{"formula": "AgSnTi", "sg": "F-43m", "case": "fixed ScAgSn cell", "xc": "r2SCAN meta-GGA", "density of states within about 0.2 eV of the Fermi level [states/eV per atom]": 1.437, "mean Fermi velocity [10⁵ m/s]": 0.992, "spin polarisation near the Fermi level [%]": 90.16, "largest spin moment on one atom [μB]": 0.952}
{"formula": "CoPt2Fe2", "sg": "I4mm", "xc": "DFT (PBEsol)", "remark": "without LO-TO splitting", "top optical phonon [cm-1]": 275}
{"formula": "CrB-type SiZr", "xc": "r2SCAN meta-GGA", "bulk modulus [GPa]": 149}
{"formula": "NiGaP", "sg": "F-43m", "xc": "BLYP", "volume [Å³/atom]": 15}
{"formula": "Ca2PRh3", "sg": "R-3m", "xc": "HSE06 hybrid DFT", "lowest optical phonon at the zone centre (negative if imaginary) [cm⁻¹]": 96.22}
{"formula": "Mo9NbW2", "sg": "Immm", "case": "biaxial ε∥ = +1.5%, (010) plane", "xc": "r2SCAN meta-GGA", "longest distance from W to its first shell of neighbours [Å]": 2.781, "strain normal to the (010) plane [%]": -1.316}
{"formula": "AsLaRu2Si", "sg": "I4mm", "xc": "HISS", "density of states within about 0.2 eV of the Fermi level [states/eV per atom]": 0.309, "shear modulus (Hill average) [GPa]": 100.5, "Young's modulus (Hill average) [GPa]": 243.6, "elastic constant C11 [GPa]": 315.5, "elastic constant C12 [GPa]": 103.8, "elastic constant C13 [GPa]": 76.83}
{"formula": "Cl6HgPb", "sg": "R-3", "xc": "optB88-vdW", "mean electron mass [m_e]": 0.28}